At the MACE-MPA-0 (machine-learned potential) level, the (010) surface plane of Ge1 N2 O1 Si1 in Cc (8.5 Å thick) shows a surface energy of 1.67 J/m2. At the DFT-PBEsol level, the (001) surface plane of Ba1 Se2 Zn1 in Pnma (22.8 Å thick) shows an ionization energy of 4.97 eV.